{"compound": "CsCl-type PdMg", "space_group": "Pm-3m", "method": "optB88-vdW", "density of states N(E) averaged over approximately E_F ± 0.4 eV [states/eV per atom]": 0.372}
{"compound": "WMoIr3Co3", "space_group": "P-6m2", "method": "DFT-HSE06", "density of states N(E) averaged over approximately E_F ± 0.4 eV [states/eV per atom]": 0.353, "spin polarisation of the electronic states near the Fermi level [%]": -11.26, "maximum spin magnetic moment on a single atom [Bohr magnetons]": 1.841}
{"compound": "TiNbAu8", "space_group": "P4/m", "method": "DFT-PBEsol", "density of states N(E) averaged over approximately E_F ± 0.4 eV [states/eV per atom]": 0.748, "spin polarisation of the electronic states near the Fermi level [%]": 11.60, "Hill shear modulus [GPa]": 37.48, "Young's modulus (Voigt–Reuss–Hill average) [GPa]": 105.2, "max. Γ phonon freq. (computed cell) [cm^-1]": 207.5, "maximum spin magnetic moment on a single atom [Bohr magnetons]": 0.287}
{"compound": "Ca3Pt2Ga9", "space_group": "C2/m", "method": "DFT-PBEsol", "density of states N(E) averaged over approximately E_F ± 0.4 eV [states/eV per atom]": 0.324}